formula	symmetry	system	functional	remark	result
MgCuSTe	#123	at 1.5 GPa	SCAN	-	mean atomic volume 19 Å3/atom
Se2S	#4	at 2 GPa	MN15-L	-	calculated band gap 1.9 eV
C7H3F2As	#11	at 4 GPa	vdW-DF2	-	calculated band gap 1.9 eV
Ru2NiSn	#123	-	HSE06	without LO-TO splitting	highest optical phonon frequency at Γ 277 cm^-1
Cs2PoI6	#225	+4.5% biaxial strain in the (110) plane, other dimensions held	HSE06	-	calculated band gap 2.4 eV
Hf2Ni12Si7	#147	-	r²SCAN	-	lattice parameter along the a axis 9.148 angstrom; unit-cell edge length c 3.512 angstrom; density ρ 8.206 g/cm^3; average nearest-neighbour interatomic distance 2.307 angstrom
Ni5Si	#12	on the lattice of Cu5Si	PBEsol	-	magnetic moment per atom 0.1 μB/atom
Tl2LiAlH6	#225	-	DSH	-	calculated band gap 2.1 eV